Calculated properties

With HSEsol+SOC, we obtain for W2CSi (space group No. 31) a density of states within about 0.2 eV of the Fermi level of 0.356 states/eV per atom.

Calculations on TiNbMo3Al (space group Amm2) with BEEF-vdW yield a volume of 16.1 Å³/atom.

Calculations on VMn2 (space group No. 139) with BEEF-vdW (remark: without LO-TO splitting) yield a highest zone-center phonon of 333 cm-1.

With r²SCAN, we obtain for CaSnTe2 (space group No. 123) (-4.5% equibiaxial strain in (001)) an energy relative to the unstrained cell of 56.20 meV/atom and a mean in-plane stress, positive in tension of -6.881 GPa.

Calculations on CaCu2O3 (space group No. 65) with PBEsol+DMFT yield a largest lasting moment of a d shell in the paramagnet of 0.787 μB and a largest instantaneous moment of a d shell of 0.917 μB.

Calculations on Sm6Zn2CuAl3 (space group No. 65) with PET-OMat-S (machine-learned potential) yield a volume of 24.2 Å³/atom.

Experiment gives GaSe (phase not stated) a formation enthalpy of -35 kcal/mol (298 K, combustion calorimetry). Calculations on GaSe (space group No. 12) with LDA yield a formation energy of -0.53 eV/atom.

Calculations on Zr2VFe3 (space group No. 166) with PET-OMat-S (machine-learned potential) yield a lowest optical phonon at the zone centre (negative if imaginary) of 131.2 cm⁻¹.

With mBEEF, we obtain for In2SnS (space group I-42d) (+0.75% uniaxial strain along [110]) a volume of 31.5 Å³/atom.

With SCAN, we obtain for Ti6CuTe2 (space group No. 189) a volume of 17.3 Å³/atom.

With TPSSh, we obtain for HgCd3Se2Te2 (space group Cmm2) a calculated band gap of 0.83 eV.

Calculations on Ti2Ag (space group No. 139) (ε_[100] = +1%, uniaxial) with HSE06 yield a calculated band gap of 0.00 eV.

Calculations on Ga2Al2PSb2As (space group No. 5) with revPBE0+SOC yield a longitudinal speed of sound in a polycrystal of 5.185 km/s, a transverse speed of sound in a polycrystal of 3.027 km/s and an elastic Debye temperature of 340.1 K.

With TM, we obtain for Sr2Pd (space group Fm-3m) a volume of 34.1 Å³/atom.

Calculations on Pb2CaSnTe4 (space group No. 10) with PBEsol yield a mean distance from the Pb site to its 6 nearest neighbours of 3.227 Å.

With HSE12, we obtain for Y2Se3 (space group No. 164) a volume of 26.8 Å³/atom.

Calculations on Mg4TaNbN6 (space group No. 5) with AM05 yield a calculated band gap of 0.88 eV.

Calculations on D022 MoNi3 with SCAN+rVV10 yield a formation energy of -0.02 eV/atom.

With PBEsol, we obtain for Pd2InGa (space group No. 123) a formation energy of -0.57 eV/atom.

With HSE06, we obtain for TaCo2As2 (space group P-3m1) (on the lattice of TaCo2P2) a density of states within about 0.2 eV of the Fermi level of 0.340 states/eV per atom.

Calculations on LaIr3Ge2 (space group No. 191) with optB88-vdW yield a formation energy of -0.65 eV/atom.

Calculations on In3GaSe2S2 (space group No. 160) (at 4.5 GPa) with HSE06+D3(BJ) (remark: without LO-TO splitting) yield a highest zone-center phonon of 324 cm-1.

Experiment gives SrSnO3 (Pnma) a band gap of 4.16 eV. Calculations on SrSnO3 (space group No. 148) with LDA yield a calculated band gap of 2.79 eV.

With PBEsol, we obtain for Zn4SeS2Te (space group No. 8) (ε_[100] = +2.4%, uniaxial) (remark: without LO-TO splitting) a highest zone-center phonon of 293 cm-1.